Compound & Case & Theory & Remark & Result \\
\hline
SiO$_2$(101) (α-cristobalite, 4.9 single silanols/nm²) & band of the O-H stretch of weakly hydrogen-bonded OH bonded to Si (the lower in wavenumber of 2 such; one mode per cell) at the reacting site before the step O-HfI3* + H2S → O-HfI2(SH)* + HI (earlier: HfI4 binds at O-H and loses I as HI), in-plane cell area of 1.6 nm² & PBEsol & not checked against measurements; rough, from few k-points & absolute IR intensity A per cell (E ∥ surface, both directions summed) 810 km/mol \\
bare Ru(0001) surface & band of the rock of CH3 bonded to N (the highest in wavenumber of 3 such; one mode per cell) at the reacting site before the step NMe2* → MeN=CH2* + H* (earlier: NMe2 is adsorbed alone), in-plane cell area of 1.0 nm² & PBEsol & not checked against measurements & per-cell infrared absorption intensity for light polarized normal to the surface 3.3 km/mol \\
NH$_2$/NH-terminated β-Si$_3$N$_4$(0001) (6.0 NH$_2$ nm⁻², 6.0 NH nm⁻²) & band of the twist of NH2 bonded to Hf and Si (mixed with the rock of NH2 bonded to Hf and Si; the 3rd highest in wavenumber of 3 such; one mode per cell) at the reacting site after the step N-H* + HfBr4 → N-HfBr3* + HBr, in-plane cell area of 1.5 nm² & PBEsol & not checked against measurements; the product may have lower forms; less sure, as it couples to atoms that were held; rough, from few k-points & absolute IR intensity A per cell (E ∥ surface, both directions summed) 14 km/mol \\
Si(110) covered with hydrogen except at the reacting site & band of the Si-H stretch of SiH3 bonded to Ge (one mode per cell) at the reacting site after the step Si2H6(g) → SiH3* + SiH3* (at two bonded surface atoms (bare Si and bare Ge)), in-plane cell area of 1.3 nm² & PBEsol & not checked against measurements; the product may have lower forms & per-cell infrared absorption intensity for light polarized normal to the surface 0.2 km/mol \\
amorphous InGaZnO4 with 6.9 OH per nm² & band of the rock of CH3 bonded to Si (mixed with the antisymmetric Si-C stretch of CH3 bonded to Si; the 3rd highest in wavenumber of 3 such; one mode per cell) at the reacting site before the step O-H* + O-SiMe2(NMe2)* → (O)2SiMe2* + HNMe2 (earlier: SiMe2(NMe2)2 binds at O-H and loses NMe2 as HNMe2), 1.2 nm² cell & PBEsol & not checked against measurements; one small patch, and a learned potential made the glass; rough, from few k-points & absolute IR intensity A per cell (E ∥ surface, both directions summed) 31 km/mol \\
bare Mo(110) & band of the symmetric Mo-F stretch of F bonded to three Mo (2 modes per cell) at the reacting site before the step WF4* → WF3* + F* (earlier: WF6 dissociates at its bond to F, then the fragment gives F to the face), 1.1 nm² cell & PBEsol & not checked against measurements & per-cell infrared absorption intensity for light polarized normal to the surface 4.5 km/mol \\
bare Ir(111) & band of the rock of CH3 bonded to Ir (2 modes per cell) at the reacting site before the step Me* + H* → CH4 (earlier: CH4 dissociates at a bond to H), 1.0 nm² cell & r2SCAN+rVV10 & not checked against measurements & per-cell infrared absorption intensity for light polarized normal to the surface 0.0 km/mol \\
hydroxylated bixbyite-type Y$_2$O$_3$(111) (3.1 bridging OH nm⁻²) & band of the antisymmetric Si-C stretch of CH3 bonded to Si (mixed with the rock of CH3 bonded to Si; 2 modes per cell) at the reacting site after the step O-H* + SiMe3(NMe2) → O-SiMe3* + HNMe2, in-plane cell area of 1.9 nm² & PBEsol & not checked against measurements; the product may have lower forms; rough, from few k-points & absolute IR intensity A per cell (E ∥ surface, both directions summed) 3.0 km/mol \\
hydroxylated (-111) face of monoclinic-phase HfO$_2$ with singly coordinated OH at 2.3 nm⁻² and bridging OH at 2.3 nm⁻² & band of the antisymmetric Hf-O stretch of O bonded to four Hf (one mode per cell) at the reacting site before the step (O)2HfCl2* + H2O → (O)2HfCl(OH)* + HCl (earlier: HfCl4 binds at O-H and loses Cl as HCl, then the grafted group loses Cl as HCl to another O-H), in-plane cell area of 1.3 nm² & PBEsol & not checked against measurements; less sure, as it couples to atoms that were held; rough, from few k-points & absolute IR intensity A per cell (E ∥ surface, both directions summed) 340 km/mol \\
hydroxyl-terminated α-Al$_2$O$_3$(0001) (15.3 μ-OH/nm²) & band of the O-H stretch of hydrogen-bonded OH bonded to two Al and Hf (2 modes per cell) at the reacting site before the step O-H* + O-Hf(OH)3* → (O)2Hf(OH)2* + H2O (earlier: HfCl4 binds at O-H and loses Cl as HCl, then H2O replaces the grafted group's Cl with OH, releasing HCl (three times)), in-plane cell area of 1.4 nm² & PBEsol & not checked against measurements & per-cell infrared absorption intensity for light polarized normal to the surface 8.7 km/mol \\